Computed values

Within r2SCAN+rVV10, a single Cr atom on freestanding monolayer h-BN with a single B vacancy whose 3 rim atoms are exchanged for O (where it lands, in a periodic sheet of 71 atoms) is found to have a top filled electronic level, measured from the vacuum level on the side where the atom sits of -3.09 eV and an ε$_{LUMO}$ relative to E$_{vac}$ on the atom's side of -1.56 eV.